Q: What does r²SCAN give for Zr₅Sb₃P [P6₃/mcm]?
A: The Zr 4d electron count per atom (filled states) is 3.3, the occupied Zr 4d band centre relative to EF is -2.56 eV, the Sb 5s electron count per atom (filled states) is 1.5, the occupied Sb 5s band centre relative to EF is -10.58 eV, the Sb 5p electron count per atom (filled states) is 3.5 and the occupied Sb 5p band centre relative to EF is -4.00 eV.

Task: estimate the r2SCAN+rVV10 result for C₁₈H₁₀Br₂Cl₄N₂ [P2₁/c].
Answer: Br 4p electron count per atom (filled states) 5.0, occupied Br 4p band centre relative to the VBM -3.00 eV, Cl 3p electron count per atom (filled states) 5.0 and occupied Cl 3p band centre relative to the VBM -4.35 eV

Task: estimate the r²SCAN result for SrCuNb₂O₆F [I4̄m2].
Answer: F 2p electron count per atom (filled states) 5.7 and occupied F 2p band centre relative to the VBM -6.12 eV

Task: estimate the r²SCAN result for Zr₃Ni₂IrZn₃ [P6̄2m].
Answer: Zn 3d electron count per atom (filled states) 9.9 and occupied Zn 3d band centre relative to EF -7.29 eV

Task: estimate the r²SCAN result for Ba₂InF₇ [P2₁/c].
Answer: Ba 5p electron count per atom (filled states) 5.9, occupied Ba 5p band centre relative to the VBM -8.15 eV, In 5s electron count per atom (filled states) 0.4, occupied In 5s band centre relative to the VBM -3.73 eV, In 5p electron count per atom (filled states) 0.5 and occupied In 5p band centre relative to the VBM -2.28 eV

Task: estimate the r2SCAN+rVV10 result for CeBr8 [C2/c].
Answer: Ce 5d electron count per atom (filled states) 2.0, Ce 4f electron count per atom (filled states) 1.0, occupied Ce 4f band centre relative to the VBM -1.47 eV, Br 4p electron count per atom (filled states) 5.1 and occupied Br 4p band centre relative to the VBM -1.99 eV

Task: estimate the r²SCAN result for Na₅GaO₄ [Pbca].
Answer: Ga 4s electron count per atom (filled states) 0.7, occupied Ga 4s band centre relative to the VBM -7.34 eV, Ga 4p electron count per atom (filled states) 0.9, occupied Ga 4p band centre relative to the VBM -2.17 eV, O 2p electron count per atom (filled states) 5.2 and occupied O 2p band centre relative to the VBM -0.94 eV

Q: What does r²SCAN give for AgZn [I4₁/amd]?
A: The Ag 4d electron count per atom (filled states) is 9.9, the occupied Ag 4d band centre relative to EF is -5.33 eV, the Zn 3d electron count per atom (filled states) is 10 and the occupied Zn 3d band centre relative to EF is -7.75 eV.